| Compound | System | Functional | Remark | Result |
|---|---|---|---|---|
| monoclinic HfO2(-111) hydroxylated to 2.3 bridged and 2.3 terminal OH groups/nm² | W atom (in C8H19N2OW; bonded to 2 N and O, and to 2 O of the surface) of the adsorbed product of the step O-W(NtBu)2(NMe2)* + H2O → O-W(NtBu)2(OH)* + HNMe2 (earlier: W(NtBu)2(NMe2)2 binds at O-H and loses NMe2 as HNMe2), surface coverage 0.76 nm⁻² | PBEsol ΔSCF on r²SCAN+rVV10 geometries | its lab check passed, but had no case like this; its calibration, in a metal, may not carry over; the product may have lower forms; less sure for a transition metal in a compound | W 4f7/2 BE (vs. E_vac of the adsorbate-free surface, one-point calibration to experiment) 38.79 eV |
| InGaAs2 | struck Ga lattice atom, ZB with CuAu ordering, 4 As nearest neighbours, 144-atom cell, 0 K, PKA direction ~3° off [100], 51° off the nearest-neighbour bond, straight-line miss distance 1.9 Å at the As atom 4.5 Å ahead, single run at 17.2 eV | r²SCAN molecular dynamics | - | primary knock-on atom (PKA) kinetic energy Ek at a simulation time of 6.22 fs 16.46 eV; primary knock-on atom (PKA) kinetic energy Ek at a simulation time of 7.89 fs 16.05 eV; primary knock-on atom (PKA) kinetic energy Ek at a simulation time of 11.29 fs 15.07 eV; primary knock-on atom (PKA) kinetic energy Ek at a simulation time of 18.45 fs 13.11 eV; primary knock-on atom (PKA) kinetic energy Ek at a simulation time of 26.06 fs 12.05 eV; primary knock-on atom (PKA) kinetic energy Ek at a simulation time of 39.85 fs 11.47 eV |
| an extra Ga atom in amorphous La2Si2O7 | mean over cells' lowest sites | r2SCAN | not checked against measurements; a learned potential made the glass | (3+/+) level relative to the valence band maximum 2.84 eV; (+/0) level relative to the valence band maximum 3.85 eV |
| amorphous ternary oxide containing indium and gallium in a mole ratio of 1 to 2 | Ga atom (bonded to 4 O; 3.53 Å from the defect) at an O vacancy holding one H (charge +1; as H on metal; the missing O was bonded to 2 In and 1 Ga; nearest metals Ga at 1.9 Å, In at 2.7 Å, Ga at 3.0 Å, Ga at 3.2 Å and In at 3.2 Å) | HSE06 on r²SCAN geometries | such values missed their lab check; a learned potential made the glass | ⁷¹Ga QCC (C_Q) 20.1 MHz |
| transition state of the gas-phase abstraction W((CH3)3CN)2(N(CH3)2)2 + OH → W(CH3C(CH2)(CH3)N)((CH3)3CN)(N(CH3)2)2 + H2O | S = 1/2 pathway | ωB97X-D3(BJ) | - | r(C–H) for the bond being broken 1.23 Å; MBO(C–H) for the breaking bond 0.67; O-H distance (forming bond) 1.31 Å; Mayer bond order of the developing oxygen–hydrogen bond 0.41 |
| clean (-111) surface of ZrO2 in the monoclinic phase | band of the Zr-O stretch of O bonded to Mo and Zr (mixed with the Mo-O stretch of O bonded to Mo and three Zr; Mo-Cl stretch of Cl bonded to Mo; one mode per cell) at the reacting site after the step MoO2Cl2 → MoO2Cl* + Cl*, A_cell = 1.3 nm² | PBEsol | not checked against measurements; the product may have lower forms | IIR per cell (E ⊥ surface) 26 km/mol |
| diamond cubic elemental silicon | (N_i + C_i) complex, total spin moment of 1 μB in the 0 charge state and 0 μB in the -1 charge state | HSE06 + one-dimensional multiphonon theory | other routes probably dominate; such values missed their lab check badly, and real capture can be far faster | direct multiphonon electron capture cross-section at 300 K, charge state 0 1.1e-15 cm²; direct multiphonon electron capture cross-section at 150 K, charge state 0 8.2e-16 cm²; direct multiphonon electron capture cross-section at 450 K, charge state 0 1.4e-15 cm²; direct multiphonon rate coefficient for electron capture at T = 300 K into the defect with initial charge q = 0 2.2e-08 cm³/s; Eσ for electron capture near 300 K, initial charge state q = 0 0.02 eV |
| 4H-SiC(0001) with each top Si singly capped by H, 9.2 H per nm² of which are replaced by I | A = 0.98 nm² per surface cell | r²SCAN+rVV10 | a rebuilt layer, which a real surface needn't reach; from a provisional projection; on the hexagonally stacked one of this polytype's two terraces | mean ICOHP of the intact Si–C back bonds before modification, for surface Si bonded to 1 I of the added atoms -7.02 eV; final-state average ICOHP of the unbroken back bonds to C of surface Si atoms having 1 added I neighbours -7.27 eV |